Computed values

As4P3Br3, neutral As vacancy (next to 1 As and 4 Br) in a sheet, 30-atom cell, μ_i = μ_i(pure element) / LDA (remark: doubtful: it includes the strain energy of another functional's geometry) / formation energy E_f: 1.3 eV
MoSi2-type Ti2Zn [I4/mmm, #139] / PBE / average volume per atom: 16 Å3/atom
WMo [P4/mmm, #123], (110) surface, t_film = 6.7 Å / EAM (force field) / surface energy γ: 2.4 J m⁻²
KH2OBrCl2 [Pc] / HSE06@PBE / calculated band gap: 3.8 eV
Si2CN4 [Aea2, #41] / PBEsol / calculated band gap: 4.3 eV
WSeTe, P-for-Se substitution in a sheet, 1-in-12 replacement / HSE06 (remark: doubtful) / valence band maximum below the vacuum level: 5.6 eV
T′-lanthanum copper oxide / PBEsol / lattice parameter a: 3.962 Å / unit-cell edge length c: 12.49 Å / mass density: 6.866 g cm⁻³ / average nearest-neighbor distance: 2.194 Å / smallest interatomic separation: 1.981 Å; vs measured: a = 3.81, c = 13.18 Å (tetragonal); La2CuO4 (Cmce): density 7.03 g/cm³ (single crystal, annealed in N2)
As4SeS5, sheet / HSEsol / valence band maximum below the vacuum level: 6.6 eV